Computed values

1. amorphous InGaZnO4 (cooled at 3 K/ps), Zn atom (bonded to 4 O; 3.57 Å from the defect) at an O vacancy (charge 0; the missing O was bonded to 1 Ga and 3 Zn; nearest metals Ga at 1.6 Å, Zn at 1.8 Å, Zn at 1.8 Å, Zn at 3.1 Å and Ga at 3.4 Å): r²SCAN (remark: not checked against measurements; a learned potential made the glass; with the core hole its sign may differ) initial-state Zn 1s binding-energy shift (relative to its element's mean in the defect-free film) -0.03 eV, initial-state Zn 1s binding-energy shift (relative to the same atom without the defect) 0.01 eV